Computed values

Q: What does RPA@r2SCAN give for HfPt3S8 [#164]?
A: The enthalpy of formation is -0.80 eV atom⁻¹.

Q: What does r2SCAN+D3(BJ) give for Ba2CuZn [#160]?
A: The enthalpy of formation is -0.07 eV atom⁻¹.

Q: What does r²SCAN give for CsRb2Br3F6 [#12]?
A: The average ε_∞ is 2.118 and the isotropically averaged refractive index n(λ → ∞) is 1.455.

Q: What does HSE06 give for MgZn4S3Te2 [Imm2] (+2% uniaxial strain along [100])?
A: The calculated band gap E_g is 2.09 eV.

Task: estimate the PBEsol result for YCuSnS3 [#40].
Answer: cell volume per atom 20.7 Å3/atom

Task: estimate the r²SCAN result for YAlSi2O7 [#5].
Answer: mean bond length between the Y site and its 6 nearest neighbours 2.298 angstrom

Task: estimate the r²SCAN result for K2CaMgP2 [#115].
Answer: calculated band gap E_g 2.07 eV

Q: What does BEEF-vdW give for WSnPtS6 [#8]?
A: The cell volume per atom is 23.2 Å3/atom.